rev-vdW-DF2 gives Ti(CH2)(CH3)Cp2 adsorbed on Si/Ti-terminated C54-TiSi2(131) (axes a < b < c) (remark: an adsorbate's ring lies on the surface, and has nearly left its metal) a length of the C–H bond in the adsorbed state of 1.15 Å.
rev-vdW-DF2 predicts that CH4 adsorbed on Si-terminated Mo3Si(110) precovered with 7.4 CH3 per nm² (1.35 nm² cell) (remark: the layer has a lower arrangement that the search missed) has a length of the C–H bond in the adsorbed state of 1.10 Å.